crystal	space group	theory	ΔHf [eV/atom]
ZrPd₆Pt₅	Immm, #71	r2SCAN	-0.35
Fr2FeF6	I4/mmm	r²SCAN+U	-2.64
Y2Ni3	Immm	r2SCAN	-0.34
Sc₆AuSb₂	P6̄2m, #189	r2SCAN	-0.80
Fe₂Ni₈Si	C2/m, #12	r2SCAN	-0.17
Y₃Rh₃Si₂	Pnma, #62	r2SCAN	-1.07
YSb₂	C2/m, #12	r²SCAN+rVV10	-0.89
Ac2B4O9	P-1	r2SCAN	-3.10